When C15 Au$_{2}$Na is calculated with r2SCAN, the calculated density is 11.45 g/cm3, the average nearest-neighbor distance is 2.935 Å, the cell length a is 7.851 Å and the ⟨d$_{NN}$⟩ (Na site, 16-fold coordination) is 3.291 Å. In experiments on it, a = 7.814 Å (MgCu2 type).
When simple cubic Ge [Pm$\bar{3}$m] is calculated with GFN1-xTB (tight binding), the longitudinal wave speed c$_{L}$ in a polycrystal is 4.720 km s⁻¹, the v$_{t}$ (polycrystal) is 2.154 km s⁻¹ and the θ$_{D}$^el is 266.7 K. Experimentally, Ge (Fd-3m) has a longitudinal speed of sound of 5.5 km/s (single crystal) and a transverse speed of sound of 3.1 km/s (293 K). Experimentally, Ge (phase not stated) has a Debye temperature of 373 K (from elastic constants, T to 0 K).
We ran PET-MAD-S 1.6 (machine-learned potential) on rhombohedral Nb$_{2}$CN [R$\bar{3}$m] (+0.8% uniaxial strain parallel to [0001]) and found that its average volume per atom is 11.2 Å³/atom.
We ran PET-MAD-S 1.6 (machine-learned potential) on tetragonal Hf$_{2}$ZrCN$_{2}$ [I4/mmm] (biaxial ε$_{∥}$ = -2.4%, (001) plane) and found that its energy relative to the unstrained structure is 26.41 meV/atom and its average in-plane stress (tensile positive) is -15.72 GPa.
When rhombohedral InAg$_{3}$O$_{2}$ [R$\bar{3}$m] is calculated with PBE, the calculated density is 6.496 g/cm3, the average nearest-neighbor distance is 2.138 Å, the cell length a is 6.492 Å, the c is 9.885 Å and the ⟨d$_{NN}$⟩ (Ag site, 2-fold coordination) is 2.094 Å.
When monoclinic PtNi$_{3}$ [C2/m] (+2% uniaxial strain parallel to [010]) is calculated with PBE, the mean density of states in a window of roughly ±0.2 eV centred on E$_{F}$ is 1.617 states/eV per atom, the spin polarisation near the Fermi level is -68.87 %, the largest local spin magnetic moment μ$_{spin}$ is 0.697 μ_B, the energy relative to the unstrained structure is 2.563 meV/atom and the uniaxial stress σ (positive in tension) is 3.300 GPa.
When orthorhombic La$_{2}$PdPtSi$_{4}$ [Amm2] is calculated with MACE-MPA-0 (machine-learned potential), the enthalpy of formation is -0.79 eV/atom.
We ran SevenNet-0 (machine-learned potential) on a free-standing 2D crystal of NbSe$_{2}$ (biaxial in-plane strain ε = +1.2%) (remark: without LO-TO splitting) and found that its highest optical phonon frequency at Γ is 266 1/cm.
We ran PBE on rhombohedral KTiS$_{2}$ [R$\bar{3}$m] (+3% (11$\bar{2}$0) biaxial strain, out-of-plane dimension fixed) and found that its net spin moment is 0.25 Bohr magnetons per atom.
When hexagonal Sc$_{2}$GaP$_{3}$ [P$\bar{6}$m2] is calculated with LDA, the enthalpy of formation is -0.90 eV/atom.
When tetragonal AlGaN$_{2}$ [P4/mmm] (-0.5% uniaxial strain parallel to [110]) is calculated with PET-OMat-S+D3(BJ) (machine-learned potential), the average volume per atom is 8.9 Å³/atom.
We ran LDA on rock-salt SrTe [Fm-3m] and found that its effective mass of electrons is 0.32 m0.